{"formula": "WSSe", "sg": "P-3m1", "case": "sheet, 1 layer", "xc": "DFT-LDA", "hole mass (harmonic mean over directions) [m_e]": 0.415}
{"formula": "Mg2Zn2Cd2SSe5", "sg": "No. 156", "xc": "r2SCAN+rVV10", "hole mass (harmonic mean over directions) [m_e]": 0.475, "energy of mixing from Mg2Zn4SSe5 and Mg2Cd4SSe5 in the P3m1 structure [meV/atom]": 20.12}
{"formula": "InGaAlSbAs2", "sg": "No. 6", "xc": "DFT (r2SCAN)", "hole mass (harmonic mean over directions) [m_e]": 0.130, "energy of mixing from InGaAlAs3 and InGaAlSb3 in the Pm structure [meV/atom]": 33.30}
{"formula": "ZnTe", "sg": "F-43m", "xc": "DFT (PBE)", "hole mass (harmonic mean over directions) [m_e]": 0.177, "measured": "hole mass 0.65 m_e (zincblende, 300 K)"}
{"formula": "β-Sn3N4", "xc": "rev-vdW-DF2", "remark": "doubtful: the gap is so narrow that the bands may be inverted", "hole mass (harmonic mean over directions) [m_e]": 3.669}
{"formula": "Na6Mn2C2AsPO14", "sg": "Pm", "xc": "optB86b-vdW", "hole mass (harmonic mean over directions) [m_e]": 3.262, "largest spin moment on one atom [μB]": 4.471}
{"formula": "ordered Mg0.75Zn0.25Se", "sg": "No. 215", "xc": "DFT (PBE)", "hole mass (harmonic mean over directions) [m_e]": 0.430, "shear modulus (Hill average) [GPa]": 18.19, "Young's modulus (Hill average) [GPa]": 48.45, "highest zone-centre vibration of the computed cell [cm⁻¹]": 298.0, "energy of mixing from ZnSe and MgSe in the F-43m structure [meV/atom]": 9.718, "Poisson's ratio (Hill average)": 0.332}
{"formula": "TiSiO4", "sg": "Pmc21", "xc": "SCAN", "remark": "doubtful", "hole mass (harmonic mean over directions) [m_e]": 1.704}
{"formula": "ordered W0.5Mo0.5Se2", "sg": "No. 51", "case": "free-standing 2D crystal, 4 monolayers", "xc": "r2SCAN+rVV10", "hole mass (harmonic mean over directions) [m_e]": 0.825}
{"formula": "Si3GeSn2", "sg": "No. 44", "xc": "DFT (r2SCAN)", "hole mass (harmonic mean over directions) [m_e]": 0.129}
{"formula": "BiSb3Se4Te2", "sg": "No. 6", "xc": "PBE+D3(BJ)", "remark": "doubtful: the gap is so narrow that the bands may be inverted", "hole mass (harmonic mean over directions) [m_e]": 0.114}
{"formula": "YInHf2O7", "sg": "No. 5", "xc": "AM05", "remark": "doubtful", "hole mass (harmonic mean over directions) [m_e]": 2.961}